First-principles data

With r2SCAN, we obtain for TiVH4 [R-3m] a maximum magnetic moment on an individual atom of 1.14 μB, a μ_0M_s of 0.00 T, an unsigned degree of spin polarisation at EF of 0.0 % and an energy change from FM to the most stable non-FM ordering of -26 meV per magnetic atom. Calculations on Mg3VO4 [P2/c] with r2SCAN yield a maximum magnetic moment on an individual atom of 2.14 μB, a μ_0M_s of 0.00 T and an energy change from FM to the most stable non-FM ordering of -190 meV per magnetic atom. Calculations on Zr2TiRu3Sb3 [I-4m2] with r2SCAN yield a maximum magnetic moment on an individual atom of 0.60 μB, a μ_0M_s of 0.00 T, an unsigned degree of spin polarisation at EF of 0.0 % and an energy change from FM to the most stable non-FM ordering of -7 meV per magnetic atom. Calculations on Ba3Sr2Fe3O12 [P1] with r²SCAN+U yield a maximum magnetic moment on an individual atom of 2.54 μB, a μ_0M_s of 0.00 T and an energy change from FM to the most stable non-FM ordering of -7 meV per magnetic atom. Calculations on Na3YbF6 [R-3] with r2SCAN yield a maximum magnetic moment on an individual atom of 0.96 μB, a μ_0M_s of 0.08 T and an energy change from FM to the most stable non-FM ordering of 0.0 meV per magnetic atom. With r2SCAN, we obtain for NpOsSi [Pnma] a maximum magnetic moment on an individual atom of 3.24 μB, a μ_0M_s of 0.00 T, an unsigned degree of spin polarisation at EF of 0.0 % and an energy change from FM to the most stable non-FM ordering of -6 meV per magnetic atom. With r2SCAN, we obtain for Mn3PN4 [I-42m] (remark: the magnetic order is undecided) a maximum magnetic moment on an individual atom of 3.52 μB, a μ_0M_s of 0.00 T, an unsigned degree of spin polarisation at EF of 0.0 % and an energy change from FM to the most stable non-FM ordering of -345 meV per magnetic atom. With r2SCAN, we obtain for K3Ti4F18 [R3] (remark: the magnetic order is undecided) a maximum magnetic moment on an individual atom of 0.19 μB, a μ_0M_s of 0.03 T and an unsigned degree of spin polarisation at EF of 100 %. Calculations on Li2Mn3O2F4 [C2] with r²SCAN+U (remark: the magnetic order is undecided) yield a maximum magnetic moment on an individual atom of 4.09 μB, a μ_0M_s of 0.45 T and an energy change from FM to the most stable non-FM ordering of -110 meV per magnetic atom. Calculations on Eu3S2F4 [I4/mmm] with r2SCAN yield a maximum magnetic moment on an individual atom of 6.38 μB, a μ_0M_s of 1.44 T, an unsigned degree of spin polarisation at EF of 100 % and an energy change from FM to the most stable non-FM ordering of 4 meV per magnetic atom. With r2SCAN, we obtain for LiNi8 [I4/mmm] a maximum magnetic moment on an individual atom of 0.76 μB, a μ_0M_s of 0.66 T, an unsigned degree of spin polarisation at EF of 78 % and an energy change from FM to the most stable non-FM ordering of 59.6 meV per magnetic atom. With r2SCAN, we obtain for ZnFeCrO4 [P-4m2] a maximum magnetic moment on an individual atom of 3.90 μB, a μ_0M_s of 0.00 T and an energy change from FM to the most stable non-FM ordering of -52 meV per magnetic atom.